Computed values

rev-vdW-DF2 gives a single Cr atom adsorbed on Ru(0001) with a monolayer of H in the fcc hollow sites (remark: the same calculation in r2SCAN+rVV10 missed its lab check on barriers) a hopping diffusion barrier in the easiest direction of 0.259 eV.

r²SCAN+rVV10 predicts that a single Ni adatom on Co(0001) under 1.5% of biaxial tension (remark: not checked against measurements) has a hopping diffusion barrier in the easiest direction of 0.054 eV.

r²SCAN+rVV10 gives an isolated Co adatom on Cu(111) whose top layer contains Ni at a fraction of 1/4 (remark: not checked against measurements; the added element's arrangement is assumed) a hopping diffusion barrier in the easiest direction of 0.312 eV.

DFT (PBEsol) predicts that a single Pb adatom on the Al(111) surface (remark: the same calculation in r2SCAN+rVV10 missed its lab check on barriers) has a hopping diffusion barrier in the easiest direction of 0.024 eV.

HSE06//r²SCAN+rVV10 predicts that an individual V atom on an uncovered MgO(100) substrate (remark: the same calculation in r2SCAN+rVV10 missed its lab check on barriers; functionals disagree on its spin) has a hopping diffusion barrier in the easiest direction of 0.451 eV.

r²SCAN+rVV10 predicts that a single W atom adsorbed on a pseudomorphic Ru bilayer on Ir(111) (remark: not checked against measurements; the program warned about an electronic state; the added element's arrangement is assumed) has a hopping diffusion barrier in the easiest direction of 0.610 eV.

RPBE predicts that a single Ag adatom on bare CoSi2(111), ending in a Si-Co-Si trilayer (remark: the same calculation in r2SCAN+rVV10 missed its lab check on barriers) has a hopping diffusion barrier in the easiest direction of 0.339 eV.

r²SCAN+rVV10 gives a single W adatom on two layers of pseudomorphic Ru on Rh(111) (remark: not checked against measurements; the slab's magnetism may be an artefact; the added element's arrangement is assumed) a hopping diffusion barrier in the easiest direction of 0.667 eV.

RPBE predicts that a single Pb adatom on the Os(0001) surface (remark: the same calculation in r2SCAN+rVV10 missed its lab check on barriers) has a hopping diffusion barrier in the easiest direction of 0.050 eV.

RPBE gives a single Os adatom on the Pt(100) surface (remark: the same calculation in r2SCAN+rVV10 missed its lab check on barriers; the adatom is metastable, as it's lower once it enters or rearranges the surface) a hopping diffusion barrier in the easiest direction of 1.461 eV and a barrier for exchange with a surface atom of 0.066 eV.

RPBE gives a single In adatom on TiN(111) with 1 ML of O occupying the sites of the next N layer (remark: the same calculation in r2SCAN+rVV10 missed its lab check on barriers; an idealized termination) a hopping diffusion barrier in the easiest direction of 0.024 eV.

r²SCAN+rVV10 predicts that atomic Cu on a single ZrS₂ sheet (1T polytype, isolated adatom) (remark: this method missed its lab check on barriers; may depend on the cell and k-mesh) has a hopping diffusion barrier in the easiest direction of 0.586 eV.

r²SCAN+rVV10 gives a single Si adatom on the Mo(100) surface (remark: this method missed its lab check on barriers; the slab's magnetism may be an artefact) a hopping diffusion barrier in the easiest direction of 1.653 eV, a hopping diffusion barrier in the second easiest direction of 1.992 eV and a barrier for exchange with a surface atom of 2.012 eV.